DFT results

When ZrRu₂ (space group P6₃/mmc, no. 194) is calculated with r2SCAN, the shear modulus is 67.5 GPa, the Young's modulus is 185 GPa, the Poisson ratio is 0.37, the density is 9.93 g/cm³, the hydrostatic bulk modulus is 233 GPa and the universal anisotropy index is 0.17.

We ran r2SCAN on Ca5Si2Bi (space group I4/mcm) and found that its shear modulus is 32.8 GPa, its Young's modulus is 78.1 GPa, its Poisson ratio is 0.19, its density is 3.40 g/cm³, its hydrostatic bulk modulus is 41.6 GPa and its universal anisotropy index is 0.16.

When Ti₂Mn₄Al₃C₃ (space group C2/c, no. 15) is calculated with r2SCAN, the shear modulus is 105 GPa, the Young's modulus is 247 GPa, the Poisson ratio is 0.17, the density is 5.02 g/cm³, the hydrostatic bulk modulus is 126 GPa and the universal anisotropy index is 0.14.

When C₁₁H₁₁BrN₂O₂S (space group P1̄, no. 2) is calculated with r²SCAN+rVV10, the shear modulus is 5.0 GPa, the Young's modulus is 13.3 GPa, the Poisson ratio is 0.32, the density is 1.74 g/cm³, the hydrostatic bulk modulus is 11.3 GPa and the universal anisotropy index is 3.7.

We ran r2SCAN on Ni₉Sb₂As (space group P4/mmm, no. 123) and found that its shear modulus is 64.2 GPa, its Young's modulus is 173 GPa, its Poisson ratio is 0.35, its density is 9.66 g/cm³, its hydrostatic bulk modulus is 186 GPa and its universal anisotropy index is 0.07.

We ran r²SCAN+rVV10 on ordered Hg₀.₂₅Cd₀.₇₅Te (space group P4̄m2, no. 115) and found that its shear modulus is 13.5 GPa, its Young's modulus is 36.7 GPa, its Poisson ratio is 0.36, its density is 6.28 g/cm³, its hydrostatic bulk modulus is 42.8 GPa and its universal anisotropy index is 1.1.

We ran r2SCAN on Tm2Fe2Si2C (space group C2/m) and found that its shear modulus is 82.4 GPa, its Young's modulus is 199 GPa, its Poisson ratio is 0.21, its density is 8.19 g/cm³, its hydrostatic bulk modulus is 112 GPa and its universal anisotropy index is 0.42.

We ran r²SCAN+rVV10 on ordered Ba₃Sb₁.₅As₀.₅ (space group P2₁/c, no. 14) and found that its shear modulus is 8.9 GPa, its Young's modulus is 23.9 GPa, its Poisson ratio is 0.34, its density is 4.60 g/cm³, its hydrostatic bulk modulus is 23.9 GPa and its universal anisotropy index is 1.1.

When Sc₂CuIn₈ (space group P4/mmm, no. 123) is calculated with r2SCAN, the shear modulus is 19.9 GPa, the Young's modulus is 54.3 GPa, the Poisson ratio is 0.36, the density is 7.27 g/cm³, the hydrostatic bulk modulus is 66.2 GPa and the universal anisotropy index is 0.36.

When Ba₂Pt₆InSi (space group C2/m, no. 12) is calculated with r2SCAN, the shear modulus is 32.6 GPa, the Young's modulus is 88.2 GPa, the Poisson ratio is 0.35, the density is 11.7 g/cm³, the hydrostatic bulk modulus is 98.3 GPa and the universal anisotropy index is 0.41.

We ran r²SCAN+rVV10 on Rb₂Ca₃Br₈ (space group C2/m, no. 12) and found that its shear modulus is 4.2 GPa, its Young's modulus is 11.6 GPa, its Poisson ratio is 0.38, its density is 3.16 g/cm³, its hydrostatic bulk modulus is 15.5 GPa and its universal anisotropy index is 3.9.

We ran r2SCAN on CoIr₂ (space group Immm, no. 71) and found that its shear modulus is 169 GPa, its Young's modulus is 427 GPa, its Poisson ratio is 0.26, its density is 18.6 g/cm³, its hydrostatic bulk modulus is 300 GPa and its universal anisotropy index is 0.41.

When Nb₂Au (space group P4/nmm, no. 129) is calculated with r2SCAN, the shear modulus is 38.7 GPa, the Young's modulus is 109 GPa, the Poisson ratio is 0.40, the density is 11.9 g/cm³, the hydrostatic bulk modulus is 187 GPa and the universal anisotropy index is 1.3.

When CaFe2SiP (space group I4mm) is calculated with r2SCAN, the shear modulus is 72.9 GPa, the Young's modulus is 179 GPa, the Poisson ratio is 0.23, the density is 4.56 g/cm³, the hydrostatic bulk modulus is 110 GPa and the universal anisotropy index is 0.13.

We ran r2SCAN on La4InAl (space group C2/m) and found that its shear modulus is 22.6 GPa, its Young's modulus is 56.5 GPa, its Poisson ratio is 0.25, its density is 6.20 g/cm³, its hydrostatic bulk modulus is 36.0 GPa and its universal anisotropy index is 0.54.

We ran r2SCAN on NbPd₂ (space group I4/mmm, no. 139) and found that its shear modulus is 49.8 GPa, its Young's modulus is 138 GPa, its Poisson ratio is 0.39, its density is 10.6 g/cm³, its hydrostatic bulk modulus is 208 GPa and its universal anisotropy index is 12.